compound	space group	case	method	remark	result
the reactant complex of the gas-phase silylation Al(CH3)2Cl + SiH2Cl2 → Al(SiHCl2)(CH3)2 + HCl	-	singlet	ωB97X-D3(BJ)	-	entropy at 298 K and 1 bar relative to the separated reactants -157.7 J/(mol K); Al-Cl distance (additional bond between the two reactants) 2.55 Å; Al-Cl Mayer bond order (additional bond between the two reactants) 0.32; total Hirshfeld charge on the first reactant's atoms -0.17 e
aqueous cleavage of the Ge-O bond of GeH2(SiH3)-OH (a cluster model of SiGe) by OH⁻	-	3 additional explicit H₂O, etchant at 1 mol L⁻¹, associative reaction path	B3LYP-D4/C-PCM	this method missed its lab check	Gibbs energy rise at 25 °C (between the two points that set ωB97M-V's barrier) 42.3 kJ/mol
reaction AlH3* + RhCl3* → AlH3Cl* + RhCl2* on the Al/Rh-terminated RhAl(110) surface	-	-	RPBE//rev-vdW-DF2	no saddle, as the path falls straight to the products	energy of the proposed path's top above the separately adsorbed reactants 0.04 eV
ordered Hf<sub>0.5</sub>Zr<sub>0.5</sub>O<sub>2</sub>	Pc	substitutional gold on the hafnium site (Au<sub>Hf</sub>), polar orthorhombic phase, Hf and Zr in alternate (001) planes, charge -1, atom: Au with 4 O at 2.00 to 2.08 Å, part of the defect	HSE06 ΔSCF on r2SCAN geometries	such values missed their lab check, which had only other elements; the frozen core may make Au's shifts too large	core-level Au 4f binding-energy shift (relative to Au on Hf's site at charge -3) 2.79 eV